First-principles data

Crystal & Space group & Case & Method & Remark & Result \\
\hline
Ru & P6_3/mmc & C_i–S_Ru defect pair, supercell size: 96 sites & r²SCAN & - & C–S separation in the most stable configuration found 1.77 angstrom \\
Ti(CH3)2Cp2 adsorbed on Si-terminated C54-TiSi2(111) precovered with 2.8 (Cp) per nm² & - & 1.82 nm² surface supercell & rev-vdW-DF2 & this method missed its lab check on clean surfaces & adsorbate binding energy (negative = attractive) -0.75 eV; ΔΔE_ads vs. clean surface (positive = weaker binding) -0.08 eV \\
OsSi & Pm-3m & unsupported 0.76-nm-thick nanosheet with (111) faces, made, 9 atomic planes, both outermost planes Si, [1-21] transport at 300 K & PBEsol on rescaled r2SCAN geometries & not checked against measurements & Sharvin conductance per unit width 6.67 G₀/nm; area-normalized ballistic conductance 0.677 ×10¹⁵ S/m²; ballistic conductance per unit area normalised by its bulk value 1.42; conductivity normalised by its bulk value at the same constant τ 0.738 \\
Al3Pd2 & P-3m1 & unsupported 0.8-nm-thick nanosheet with (10-10) faces, made, 7 atomic planes, both outermost planes Al, [0001] transport at 300 K & r²SCAN & not checked against measurements & ballistic conductance per unit width for a Fermi level shift of -0.2 eV 3.00 G₀/nm; ballistic conductance per unit width for a Fermi level shift of -0.1 eV 3.23 G₀/nm; ballistic conductance per unit width for a Fermi level shift of +0.1 eV 2.99 G₀/nm; ballistic conductance per unit width for a Fermi level shift of +0.2 eV 3.29 G₀/nm \\
intermediate 2 of the Si(GeH3)(OH)2-GeH3 + OH⁻ reaction in water (Si–Ge scission, cluster model of SiGe) & - & 4 further explicit waters, etchant at 1 mol/L, associative path; at this point: with the bond broken and a new group on the center & B3LYP-D4/C-PCM & - & Si–Ge(leaving group) distance 4.217 angstrom \\
(101) surface of α-cristobalite SiO2 with 4.9 Q³ silanols/nm² & - & band of the skeletal bend at N bonded to two C and Si (mixed with the skeletal bend at Si bonded to two C, N and O; rock of CH3 bonded to C; one mode per cell) at the reacting site after the step O-H* + SiMe3(NEt2) → O-SiMe2(NEt2)* + CH4, 1.6 nm² supercell & rev-vdW-DF2 & not checked against measurements; the product may have lower forms & IR intensity per cell with the field normal to the surface 38 km/mol \\
decomposition of AlI3* to AlI2* + I* over Al/Ir-terminated IrAl(110) in the presence of preadsorbed atomic chlorine (7.8 atoms/nm²) & - & 1.02 nm² surface supercell & optB88-vdW//rev-vdW-DF2 & the same calculation in rev-vdW-DF2 missed its lab check on clean surfaces' barriers; the barrier may be too high, as the path starts above the reactants' lowest state; any barrier to entering the layer is left out; the saddle is mainly another motion than the bond's breaking & E_TS − E(gas-phase reactant) -0.23 eV \\
beta-N4Si3 & - & K dopant on a Si site, orientationally averaged, -3 charge state, K displaced on relaxation into an interstitial–vacancy-like pair, without phonon–carrier scattering & HSE06 (partly with r2SCAN force constants) + T-matrix and Boltzmann transport & the same calculation in r2SCAN missed its lab check on dopants that give free carriers; the defect's scattering is probably a little low; rough, as it's largely extrapolated to long waves; this method makes the pure crystal's conductivity far too high; rough, as a distortion around the defect is nearly unstable & lattice thermal conductivity at 300 K for a defect concentration of 1 × 10²¹ cm⁻³ 28.1 W/mK \\
ZnO:Zr with compensating cation vacancies, layered hexagonal with the layers fixed flat, cation-site fractions 2.08% Zr and 2.08% vacant & - & zero stress, one Zn46ZrO48 special quasirandom structure (SQS) & HSE06 on r2SCAN+rVV10 geometries & not checked against measurements & ΔE relative to wurtzite 101.7 meV per formula unit \\
α-Al2O3(1-102), hydroxylated with 4.1 singly coordinated (terminal) OH and 4.1 bridging OH per nm² & - & ordered monolayer of the aminosilane C14H16F17NSi (O-H* + R-SiMe2(NMe2) → O-SiMe2R* + HNMe2, R = 1H,1H,2H,2H-perfluorodecyl) & optB88-vdW on rev-vdW-DF2 geometries & this kind of calculation missed its lab check & surface coverage giving the lowest energy per molecule, out of 2.05 and 2.74 2.05 molecules/nm² \\
Cu & Fm-3m & ordered alloy with arsenic at a site fraction x = 1/16 on the copper sublattice, neutral Im-3m Cu15As cell, [110] uniaxial tensile loading, all other stresses relaxed to zero & r²SCAN & - & transverse strain perpendicular to the loading direction and to [001] at 10% tensile strain 2.4 % \\
amorphous Ga2O3 & - & O atom (bonded to 3 Ga; 2.77 Å from the defect) at interstitial H (charge -1; as H on metal; nearest metals Ga at 1.6 Å, Ga at 2.0 Å, Ga at 3.1 Å, Ga at 3.6 Å and Ga at 3.6 Å) & r²SCAN & not checked against measurements; a learned potential made the glass; usually not the lowest form at this charge; without the cell's charged background, about 0.2 eV higher per unit of positive charge; with the core hole its sign may differ & initial-state O 1s core-level binding energy shift relative to the O average in the defect-free film 0.14 eV; initial-state O 1s core-level binding energy shift relative to the same atom in the defect-free structure -0.39 eV \\
hydroxylated monoclinic HfO2(001), with 7.6 bridging OH per nm² & - & band of the bend of OH bonded to two Hf (the 4th highest in wavenumber of 5 such; 2 modes per cell) at the reacting site after the step O-H* + (O)2HfCl2* → (O)3HfCl* + HCl (earlier: HfCl4 binds at O-H and loses Cl as HCl, then the grafted group loses Cl as HCl to another O-H; one surface proton had also moved), 1.1 nm² cell & r2SCAN+rVV10 & such values missed their lab check in r2SCAN+rVV10; the product may have lower forms & intensity-weighted band center in the harmonic approximation 829 cm-1; harmonic frequency with H replaced by D 615 cm-1 \\
a layer of atomic F on the Si-terminated tetragonal WSi2(112) surface & - & 4.8 F atoms/nm² & RPBE on rescaled rev-vdW-DF2 geometries & the same calculation in rev-vdW-DF2 missed its lab check on pure metals & per-F average adsorption energy relative to gaseous HF minus one-half gaseous H2, negative if exothermic -1.54 eV \\
amorphous In-Ga-Zn-O (In:Ga:Zn = 5:1:6) & - & O atom (bonded to 2 In and 2 Zn; 3.69 Å from the defect) at an O vacancy holding two H (charge 0; as one H on metal and a hydroxyl; the missing O was bonded to 2 In and 1 Ga; nearest metals Ga at 1.9 Å, In at 2.3 Å, In at 2.5 Å, Zn at 3.2 Å and Zn at 3.8 Å) & r²SCAN & not checked against measurements; a learned potential made the glass; it may ionize in a larger cell; with the core hole its sign may differ & initial-state O 1s core-level binding energy shift relative to the O average in the defect-free film -0.02 eV; initial-state O 1s core-level binding energy shift relative to the same atom in the defect-free structure 0.10 eV \\
4H-SiC(11-20)/SiO2 interface structure & - & Si atom (bonded to 2 O at 1.64 to 1.68 Å, 1 C at 1.94 Å and 1 Si at 2.52 Å; 1.5 Å from the defect's centre; 0.9 Å into the amorphous SiO2 from the interface) at an O vacancy (charge 0; 2.2 Å into the amorphous SiO2 from the interface) in a stack & r2SCAN ΔSCF on HSE06 geometries & atoms' shifts narrowly missed their lab check; one small model of the interface; the frozen core made Si's shifts 12% too large in test molecules; includes this model's interface dipole & Si 2p BE shift (reference: mean peak position inside defect-free 4H-SiC) 1.15 eV \\